DFT results

Ca2Rh3P [R-3m] by DFT (r2SCAN) → ρ_ph(300 K) along the best-conducting direction (r2SCAN, SOC-corrected where applicable) 34.55 micro-ohm cm
Zr4InGe7 [Pmm2], spin-orbit: if heavy by DFT (r2SCAN) → ρ_ph(300 K) along the best-conducting direction (r2SCAN, SOC-corrected where applicable) 21.53 micro-ohm cm, resistivity anisotropy ρ_max/ρ_min (r2SCAN, with any spin-orbit correction) 3.64, ρ_ph(77 K) from Ziman's formula (r2SCAN, with any SOC correction) 4.39 micro-ohm cm, temperature coefficient of resistivity (TCR) due to electron-phonon scattering at 300 K 0.368 % per K, electron transport relaxation time τ_tr at 300 K (Drude model, r2SCAN, incl. any SOC correction) 17.4 fs, Drude plasma frequency from r2SCAN, SOC-corrected where applicable 2.98 eV
CaNiSiN [P4/nmm] by DFT (r2SCAN) → ρ_ph(300 K) along the best-conducting direction (r2SCAN, SOC-corrected where applicable) 22.31 micro-ohm cm
Th3P4-type La3Se4 by DFT (r2SCAN) → ρ_ph(300 K) along the best-conducting direction (r2SCAN, SOC-corrected where applicable) 355.24 micro-ohm cm
CaNiGa2 [Cmcm] by DFT (r2SCAN) → ρ_ph(300 K) along the best-conducting direction (r2SCAN, SOC-corrected where applicable) 13.03 micro-ohm cm
Li3Pd4Cu2 [P-3m1] by DFT (r2SCAN) → ρ_ph(300 K) along the best-conducting direction (r2SCAN, SOC-corrected where applicable) 7.01 micro-ohm cm
Sc6Se5 [C2/m] by DFT (r2SCAN) → ρ_ph(300 K) along the best-conducting direction (r2SCAN, SOC-corrected where applicable) 106.05 micro-ohm cm
ZnIn5O8 [F-43m] by DFT (r2SCAN) → ρ_ph(300 K) along the best-conducting direction (r2SCAN, SOC-corrected where applicable) 25.77 micro-ohm cm
Zr2N [P-31m], spin-orbit: if heavy by DFT (r2SCAN) → ρ_ph(300 K) along the best-conducting direction (r2SCAN, SOC-corrected where applicable) 92.22 micro-ohm cm, resistivity anisotropy ρ_max/ρ_min (r2SCAN, with any spin-orbit correction) 1.54, Ziman resistivity ρ_e-ph at T = 77 K 14.83 micro-ohm cm, temperature coefficient of the phonon-limited resistivity at 300 K (r2SCAN, with any spin-orbit correction) 0.394 % per K, electron transport relaxation time τ_tr at 300 K (Drude model, r2SCAN, incl. any SOC correction) 6.3 fs, Drude plasma frequency from r2SCAN, SOC-corrected where applicable 2.54 eV
Sc3AsS2 [Immm], spin-orbit: if heavy by DFT (r2SCAN) → ρ_ph(300 K) along the best-conducting direction (r2SCAN, SOC-corrected where applicable) 21.55 micro-ohm cm, resistivity anisotropy ρ_max/ρ_min (r2SCAN, with any spin-orbit correction) 1.08, ρ_ph(77 K) from Ziman's formula (r2SCAN, with any SOC correction) 2.73 micro-ohm cm, temperature coefficient of the phonon-limited resistivity at 300 K (r2SCAN, with any spin-orbit correction) 0.376 % per K, Drude transport lifetime τ_tr at T = 300 K 7.78 fs, unscreened plasma frequency ω_p from the r²SCAN functional 5.30 eV
ordered YSe0.8S0.2 [R-3m], spin-orbit: if heavy by DFT (r2SCAN) → ρ_ph(300 K) along the best-conducting direction (r2SCAN, SOC-corrected where applicable) 45.28 micro-ohm cm, resistivity anisotropy ρ_max/ρ_min (r2SCAN, with any spin-orbit correction) 1.20, ρ_ph(77 K) from Ziman's formula (r2SCAN, with any SOC correction) 9.66 micro-ohm cm, temperature coefficient of resistivity (TCR) due to electron-phonon scattering at 300 K 0.347 % per K, electron transport relaxation time τ_tr at 300 K (Drude model, r2SCAN, incl. any SOC correction) 4.0 fs, Drude plasma frequency from r2SCAN, SOC-corrected where applicable 5.08 eV
Ca3ScPd4 [Pmmm], spin-orbit: if heavy by DFT (r2SCAN) → ρ_ph(300 K) along the best-conducting direction (r2SCAN, SOC-corrected where applicable) 9.65 micro-ohm cm, resistivity anisotropy ρ_max/ρ_min (r2SCAN, with any spin-orbit correction) 1.11, ρ_ph(77 K) from Ziman's formula (r2SCAN, with any SOC correction) 2.09 micro-ohm cm, temperature coefficient of the phonon-limited resistivity at 300 K (r2SCAN, with any spin-orbit correction) 0.347 % per K, Drude transport lifetime τ_tr at T = 300 K 23.5 fs, unscreened plasma frequency ω_p from the r²SCAN functional 4.53 eV
Mn5Si3-type Zr5Si3 [P63/mcm] by DFT (r2SCAN) → ρ_ph(300 K) along the best-conducting direction (r2SCAN, SOC-corrected where applicable) 25.48 micro-ohm cm
Nb7B4C4 [Immm] by DFT (r2SCAN) → ρ_ph(300 K) along the best-conducting direction (r2SCAN, SOC-corrected where applicable) 20.82 micro-ohm cm
Nb2VB6 [P6/mmm] by DFT (r2SCAN) → ρ_ph(300 K) along the best-conducting direction (r2SCAN, SOC-corrected where applicable) 10.67 micro-ohm cm
Ti3NbN4 [Pm-3m] by DFT (r2SCAN) → ρ_ph(300 K) along the best-conducting direction (r2SCAN, SOC-corrected where applicable) 25.77 micro-ohm cm